Simulation summary

compound; case; functional; remark; free-surface segregation energy, ΔE_seg^FS, relative to substitutional solute in bulk Cu, for the lowest-energy site on either fracture surface (negative = segregation favored) [eV]
Ta-doped Cu Σ5 (310)[001] symmetric tilt grain boundary (fcc); Γ = 1/0.81 atoms/nm²; DFT (r2SCAN); not checked against measurements; -0.34